Simulation summary

HSE06 on r2SCAN geometries gives an O atom (of a hydroxyl; neighbours In at 2.15 Å (which has 5 O), Zn at 2.30 Å (5 O), In at 2.42 Å (5 O); H at 0.974 Å; 0.97 Å from the defect) at interstitial H (charge +1; as a hydroxyl; nearest metals Zn at 2.6 Å, In at 2.6 Å, In at 2.7 Å, Zn at 2.9 Å and Ga at 3.2 Å) in amorphous InGaZnO₄ quenched at 270 K/ps (remark: such values missed their lab check; a learned potential made the glass; includes a lasting rearrangement of the glass; the sign means little, as η is near 1) a ¹⁷O quadrupole coupling C_Q (eQV_zz/h) of 5.73 MHz and an asymmetry parameter η of the electric field gradient tensor of 0.97.
HSE predicts that a Sc-on-Zr substitution neighboring a C-on-O substitution in monoclinic zirconium dioxide (P2₁/c, #14) (charge 0, spin 1/2, on the O site with 3 Zr at a mean 2.09 Å, about C1 symmetry, nucleus: O with 4 Zr at 2.12 to 2.30 Å, 2.64 Å from the atom with the most spin) (remark: this charge is never the stable one) has a p contribution to the site's PAW-sphere spin magnetisation of 0.022 electrons.